Simulation summary

Within TM, silver substituting for zinc in ZnNaRbS2 [C2/c] (1 of 6 replaced) is found to have a total spin moment ms of the cell of 1.003 Bohr magnetons and a highest spin magnetic moment among all atomic sites of 0.200 Bohr magnetons.

Bismuth substituting for titanium in TiAg3F7 [R3m] (1 of 4 replaced) was studied in r2SCAN, where its total spin moment ms of the cell equals 1 Bohr magnetons and its highest spin magnetic moment among all atomic sites equals 0.128 Bohr magnetons.

Within LDA, arsenic substituting for selenium (next to 1 Ca, 4 Mg and 1 Mn) in MnMg2CaSe4 [Fmmm] (1 of 16 replaced) is found to have a total spin moment ms of the cell of 0.997 Bohr magnetons and a highest spin magnetic moment among all atomic sites of 4.309 Bohr magnetons.

A neutral barium-on-thallium antisite (site 2 of 2) in ordered Ba0.5Sr0.5TlI3 [R3] (calculated in a cell of 30 atoms) was studied in r2SCAN, where its total spin moment ms of the cell equals 1 Bohr magnetons and its highest spin magnetic moment among all atomic sites equals 0.343 Bohr magnetons.

Within r2SCAN, a neutral barium-site vacancy (site 2 of 2) in Bi3Ba4KO [I4/mcm] (calculated in a cell of 36 atoms) is found to have a total spin moment ms of the cell of 2 Bohr magnetons and a highest spin magnetic moment among all atomic sites of 0.179 Bohr magnetons.

Within vdW-DF2, a neutral tin-site vacancy (site 1 of 3) in ordered Sn0.3Ge0.1Si0.6 [Cm] (calculated in a cell of 30 atoms) (remark: doubtful) is found to have a total spin moment ms of the cell of 0.222 Bohr magnetons and a highest spin magnetic moment among all atomic sites of 0.042 Bohr magnetons.

Within SOGGA, germanium substituting for arsenic (4-fold site) in Ba3PAs [Cmmm] (1 of 6 replaced) (remark: doubtful: the moment doesn't fit the electron count, so bands are partly filled on this k-mesh) is found to have a total spin moment ms of the cell of 0.779 Bohr magnetons and a highest spin magnetic moment among all atomic sites of 0.220 Bohr magnetons.

Within mBEEF, silver substituting for lead in pyrite-type lead dioxide (1 of 8 replaced) is found to have a total spin moment ms of the cell of 0.969 Bohr magnetons and a highest spin magnetic moment among all atomic sites of 0.307 Bohr magnetons.